DFT results

gas-phase dissociative electron attachment e⁻ + MoO2Cl(OMe) → MoO2(OMe)⁻ + Cl / CCSD(T)//ωB97X-D3(BJ) (remark: not checked against measurements; some of this molecule's thresholds have a large triples correction) / thermodynamic threshold energy at 0 K: 2.42 eV